Calculated properties

K2NbBiO6 [R3] by MACE-MPA-0 (machine-learned potential) => bulk modulus 58 GPa
HfSnGe2O8 [Cm], on the lattice of HfTiGe2O8 by DFT (PBE) => mean distance to the nearest neighbour 1.907 Å, mean distance from the Sn site to its 6 nearest neighbours 2.052 Å